DFT results

When Cr substituting for Rh at the (110) antiphase boundary in AlRh [Pm-3m, no. 221] (1/2[1-11] shift, after a sideways translation away from the ideal geometry) is calculated with DFT (r2SCAN), the magnetic moment of Cr (on the site nearest the fault plane) is 3.45 μB and the magnetic moment of Cr (far from the fault) is 2.95 μB.
We ran DFT (r2SCAN) on Cr replacing Al at the peak of the γ-surface path for a 1/6[11-2] displacement on (111) in Al [Fm-3m, no. 225] and found that its magnetic moment of Cr (on the site nearest the fault plane) is 3.06 μB and its magnetic moment of Cr (far from the fault) is 2.94 μB.
When Cr substituting for Ni at the (110) antiphase boundary in AlNi [Pm-3m, no. 221] (1/2[1-11] shift, after a sideways translation away from the ideal geometry) is calculated with DFT (r2SCAN), the magnetic moment of Cr (on the site nearest the fault plane) is 3.05 μB and the magnetic moment of Cr (far from the fault) is 2.94 μB.
When vacancy-mediated migration of Cr in ScAl3 [Pm-3m, no. 221] (substitutional on the Al site, paired with V_Al) is calculated with optB86b-vdW on r2SCAN geometries, the magnetic moment of Cr (in the lowest state) is 2.95 μB.
When interstitial Cr atom at an intrinsic stacking fault (ISF) on (111) in Ge [Fd-3m, no. 227] (charge state +1) is calculated with r2SCAN (VASP), the magnetic moment of Cr (on the lowest site in the fault) is 3.98 μB and the magnetic moment of Cr (far from the fault) is 3.86 μB.